Calculations on AcGeIrO6 (P-31c) with DFT-r2SCAN yield an electron DOS effective mass of 29 mₑ, an effective DOS Nc (T = 300 K) of 3.8e+21 per cm³, a separation between the lowest conduction band and the next one of the same spin of 0.00 eV, a mh* of 2.8 mₑ, a density of states effective mass of holes of 5.0 mₑ and a hole effective density of states (Nv) at 300 K of 2.8e+20 per cm³. With r²SCAN+rVV10, we obtain for TlEuI3 (Cmcm) a m(Eu) of 6.92 μ_B. With DFT-r2SCAN, we obtain for Pt4Cu3Ge (I4/mmm) a shear modulus of elasticity of 62.7 GPa, an E of 171 GPa, a Poisson's ratio (μ) of 0.37, a crystallographic density Dx of 15.8 g/cm^3, a bulk modulus −V(∂P/∂V) of 213 GPa and a universal elastic anisotropy (AU) of 1.0. Calculations on Co5NiPt4 (Pmmm) with DFT-r2SCAN yield a Co 3d orbital occupancy per atom of 7.6, a barycentre of the filled part of the Co 3d band referenced to the Fermi energy of -2.74 eV, a Ni 3d orbital occupancy per atom of 8.8, a barycentre of the filled part of the Ni 3d band referenced to the Fermi energy of -2.24 eV, a Pt 5d orbital occupancy per atom of 9.0 and a barycentre of the filled part of the Pt 5d band referenced to the Fermi energy of -3.86 eV. With r²SCAN+rVV10, we obtain for Sn4Se3S (Pm) a hole mass along the b-axis of 0.24 mₑ, a mh at 7° to [100] of 0.48 mₑ and an effective mass of holes at 7° to the ab-plane normal of 2.8 mₑ. With DFT-r2SCAN, we obtain for Zr3Ni8Cu (R3m) a resistivity × MFP, worst axis of 34.5 ×10⁻¹⁶ Ω m². With DFT-r2SCAN, we obtain for ZrZn11 (I41/amd) an ε2^inter(3 eV) of 27 and an ε2^inter(5 eV) of 5.1. Calculations on ordered La2AgGa0.5Al0.5 (R-3m) with DFT-r2SCAN yield an Al-site Vzz of -0.13 ×10²¹ V/m², a η of the EFG at Al of 0.00, an unsigned quadrupole coupling constant (QCC) of Al of 0.464 MHz and a highest zero-field quadrupole resonance frequency of the Al nuclei of 0.139 MHz. Calculations on C2H12GaN2O11P3 (Cc) with r²SCAN+rVV10 yield a single-crystal elastic constant C11 of 86.5 GPa, a single-crystal elastic constant C12 of 26.3 GPa, a single-crystal elastic constant C13 of 35.3 GPa, a single-crystal elastic constant C22 of 80.0 GPa, a single-crystal elastic constant C23 of 35.0 GPa and a single-crystal elastic constant C33 of 104 GPa. Calculations on C14H17NO5 (P21) with DFT-HSE06 yield a computed bandgap energy of 3.75 eV. With DFT-r2SCAN, we obtain for NiSnAs (P21/c) an absorptive part ε2 of the interband dielectric function averaged from 800 to 2500 nm of 36. With DFT-r2SCAN, we obtain for Hf2ZrSn (P4/mmm) a dNN(Hf–Sn) of 3.13 Å and a dNN(Hf–Zr) of 3.13 Å. Calculations on Sr2Zn4InGa3 (P-4m2) with DFT-r2SCAN yield a Ga 4s orbital occupancy per atom of 1.5, a barycentre of the filled part of the Ga 4s band referenced to the Fermi energy of -6.19 eV, a Ga 4p orbital occupancy per atom of 3.2 and a barycentre of the filled part of the Ga 4p band referenced to the Fermi energy of -2.28 eV. Calculations on Ta3Mn4Ga (P4/mmm) with DFT-r2SCAN yield an unscreened Drude ħω_p of 3.65 eV, a lowest bare plasma energy over all polarisations of 1.41 eV, a lowest volume plasmon energy Ep of 20.82 eV, a solar absorptivity of the opaque material of 43 %, a daylight transmission at 10 nm thickness of 16 % and a width of the hyperbolic region of 0.19 eV. Calculations on C8H5BF3IO4 (P-1) with r²SCAN+rVV10 yield a dNN(H–O) of 0.97 Å, a dNN(C–H) of 1.08 Å, a dNN(C–O) of 1.22 Å, a dNN(C–F) of 1.33 Å, a dNN(B–O) of 1.35 Å and a distance between nearest carbon atoms of 1.38 Å. With DFT-r2SCAN, we obtain for Zr5Zn4Si4 (I4/m) an unscreened plasma frequency of 2.70 eV, a root-mean-square Fermi velocity of 3.79 ×10⁵ m/s, an electrical resistivity times electron MFP of 27.4 ×10⁻¹⁶ Ω m², a lowest Drude plasma frequency of 2.52 eV, a maximum Drude plasma frequency of 3.03 eV and a ρλ product along the best axis of 22.0 ×10⁻¹⁶ Ω m².